Simulation summary

At the r²SCAN+rVV10 level, the reaction N2H4(g) + H* → N2H3* + H2(g) (exchange with a surface group; the molecule's H atom bonds to the surface group's H atom, and the rest of the molecule stays on the surface) at a surface Ga atom on otherwise clean GaN(11-20) (1.14 nm² cell) shows a H–H separation in the transition state (bond formed in the reaction) of 0.90 Å, a TS bond length of the scissile N-H bond of 1.63 Å, a TS bond length of the scissile Ga-H bond of 1.95 Å and a lower bound on the magnitude of the unstable-mode frequency at the transition state of 418 cm⁻¹. At the r²SCAN+rVV10 level, the reaction SiH3* + H* → SiH2* + H2(g) (elimination from an adsorbed fragment; the group's H leaves with the other site's H) at the two atoms of one dimer (Si-SiH3 and Si-H) on otherwise H-covered 3C-SiC(001)-2×1 (1.52 nm² cell) shows a d(H–H) at the TS (bond formed) of 0.82 Å, a transition-state interatomic distance of the Si–H bond broken in the reaction, smaller of two values of 2.16 Å, a TS bond length of the longer of the two Si–H bonds that are cleaved of 2.34 Å and a ν_i(TS), lower bound of 254 cm⁻¹. According to r²SCAN+rVV10, the reaction H* + H* → H2(g) (recombinative desorption) at two bonded surface atoms (In-H and Sb-H) on otherwise bare InSb(110) (1.80 nm² cell) has a d(H–H) at the TS (bond formed) of 1.16 Å, a TS bond length of the In–H bond that is cleaved of 1.86 Å, a TS bond length of the Sb–H bond that is cleaved of 1.98 Å and a ν_i(TS), lower bound of 1109 cm⁻¹.